Computed values

amorphous SiO<sub>2</sub> surface carrying 4.1 × 10¹⁴ OH/cm², band of the Si-O stretch of OH bonded to Si (mixed with the motion of the slab's own bonds; the lower in wavenumber of 2 such; 4 modes per cell) at the reacting site before the step O-H* + SiMe3(NEt2) → O-SiMe2(NEt2)* + CH4, slab model with a cell area of 1.5 nm² by PBEsol (remark: not checked against measurements; one small patch, and a learned potential made the glass) -> per-cell infrared absorption intensity for light polarized normal to the surface 230 km/mol